Calculated properties

BaBe2N2 (space group I4/mcm) / HSE06 hybrid DFT / calculated band gap: 2.32 eV